Computed values

Compound & Symmetry & System & Functional & Electronic density of states near the Fermi level (within about 0.2 eV) [states/eV per atom] \\
\hline
monoclinic MoTi & #11 & (001) surface plane, t$_{film}$ = 5.1 Å & GGA-PBE & 1.846 \\
tetragonal Ni$_2$S$_2$Tl & #139 & (101) surface plane, t$_{film}$ = 10.7 Å & GGA-PBEsol & 0.882 \\